First-principles data

bare monoclinic ZrO2(-111), reaction Zr* + Htfac(g) → Zr(tfac)* + H* (on O) (tfac = trifluoroacetylacetonate) at a top Zr atom (originally bonded to 6 O), 1.33 nm² cell | HSE06-D3(BJ)//r2SCAN+rVV10 (remark: not checked against measurements) | ΔE of ligand uptake: -2.75 eV
bare CoO(100) surface, reaction Co* + Hhfac(g) → Co(hfac)* + H* (on O) at a top Co atom (originally bonded to 5 O), cell area 1.42 nm² | rev-vdW-DF2//r2SCAN+rVV10 (remark: not checked against measurements; its electronic state is in doubt) | ΔE of ligand uptake: -1.60 eV
fluorinated hexagonal wurtzite (P6_3mc) ZnO(10-10) with 11.9 F/nm², reaction ZnCl* + F* + SiCl4(g) → ZnCl2* + SiFCl3(g) at a top Zn atom (originally bonded to 4 F and 1 O), cell area 1.34 nm² | r2SCAN+rVV10 (remark: not checked against measurements; a state may be metastable; the surface is metastable, as it has a lower form) | ΔE of ligand uptake: -0.98 eV
F-terminated m-ZrO2(-111) (18.0 F nm⁻²), reaction ZrI* + F* + HI(g) → ZrI2* + HF(g) at a top Zr atom (originally bonded to already come out onto the surface, 6.4 Å from its site, and has 6 F), 1.33 nm² cell of a rebuilt version of the surface | r2SCAN+rVV10 (remark: not checked against measurements; a state may be metastable; the surface has many rebuilt forms, and lower ones may exist; the surface is metastable, as it has a lower form) | ΔE of ligand uptake: 0.36 eV
α-AlF3(11-20), reaction Al* + F* + Hhfac(g) → Al(hfac)* + HF(g) at a top Al atom (originally bonded to 5 F), 1.39 nm² cell | ωB97M-V//r2SCAN+rVV10 (remark: not checked against measurements) | ΔE of ligand uptake: -1.32 eV
GaF3(01-12) surface at its five-coordinated site, reaction Ga* + F* + C2H6(g) → Ga(C2H5)* + HF(g) at a top Ga atom (originally bonded to 5 F), cell area 2.01 nm² | r2SCAN+rVV10 (remark: not checked against measurements; a state may be metastable) | ΔE of ligand uptake: 1.41 eV
SrF2(111), reaction Sr* + F* + CH4(g) → Sr(CH3)* + HF(g) at a top Sr atom (originally bonded to 7 F), 1.29 nm² cell | rev-vdW-DF2//r2SCAN+rVV10 (remark: not checked against measurements) | ΔE of ligand uptake: 3.15 eV
amorphous Al2O3 with 7.2 F/nm², reaction Al(acac)* + F* + Hacac(g) → Al(acac)2* + HF(g) at a top Al atom (originally bonded to 2 O and 2 F), cell area 1.11 nm² | ωB97M-V//r2SCAN+rVV10 (remark: not checked against measurements; crowded by its periodic images; one patch of a glass that a learned potential made; the surface is metastable, as it has a lower form) | ΔE of ligand uptake: -0.19 eV
HfF4(100), reaction Hf(NMe2)3* + F* + HNMe2(g) → Hf(NMe2)4* + HF(g) at a top Hf atom (originally bonded to 6 F), 1.52 nm² cell | rev-vdW-DF2//r2SCAN+rVV10 (remark: not checked against measurements; a state may be metastable) | ΔE of ligand uptake: 0.61 eV
fluorinated β-phase Ga2O3(010) with 11.6 F per square nanometre, reaction Ga* + F* + CH3SH(g) → Ga(SCH3)* + HF(g) at a top Ga atom (originally bonded to 3 F and 2 O), cell area 1.37 nm² | RPBE//r2SCAN+rVV10 (remark: not checked against measurements; the surface is metastable, as it has a lower form) | ΔE of ligand uptake: -0.54 eV
AlOF in the amorphous phase, reaction AlH* + F* + H2(g) → AlH2* + HF(g) at a top Al atom (originally bonded to 4 F and 2 O), 1.39 nm² cell of a rebuilt version of the surface | rev-vdW-DF2//r2SCAN+rVV10 (remark: not checked against measurements; a state may be metastable; one site of one small amorphous model) | ΔE of ligand uptake: 2.07 eV
CuCl2(001), reaction Cu(PMe3)* + PMe3(g) → Cu(PMe3)2* at a top Cu atom (originally bonded to 4 Cl), cell area 1.67 nm² | rev-vdW-DF2//r2SCAN+rVV10 (remark: not checked against measurements; a lower magnetic state may exist; a state may be metastable; a structure isn't fully relaxed; another spin state is close in energy; includes a change of distant moments; its electronic state is in doubt) | ΔE of ligand uptake: -1.26 eV
SnF4(001), reaction Sn(CH3)2* + F* + Al(CH3)3(g) → Sn(CH3)3* + AlF(CH3)2(g) at a top Sn atom (originally bonded to 6 F), cell area 1.65 nm² | r2SCAN+rVV10 (remark: not checked against measurements; a state may be metastable) | ΔE of ligand uptake: -0.14 eV
(100) facet of δ-ZnCl2, reaction Zn(OCH3)* + Cl* + CH3OH(g) → Zn(OCH3)2* + HCl(g) at a top Zn atom (originally bonded to 4 Cl), cell area 1.82 nm² | rev-vdW-DF2//r2SCAN+rVV10 (remark: not checked against measurements) | ΔE of ligand uptake: 0.54 eV
LaCl3(10-10), reaction La* + TMEDA(g) → La(TMEDA)* (TMEDA = tetramethylethylenediamine) at a top La atom (originally bonded to 8 Cl), 1.96 nm² cell | RPBE//r2SCAN+rVV10 (remark: not checked against measurements; a state may be metastable) | ΔE of ligand uptake: 0.35 eV
amorphous HfO2 with 6.7 F per nm², reaction Hf(CH3)3* + F* + Al(CH3)3(g) → Hf(CH3)4* + AlF(CH3)2(g) at a top Hf atom (originally bonded to 5 F and 1 O), 1.19 nm² cell | rev-vdW-DF2//r2SCAN+rVV10 (remark: not checked against measurements; a state may be metastable; one patch of a glass that a learned potential made; the surface is metastable, as it has a lower form) | ΔE of ligand uptake: 1.17 eV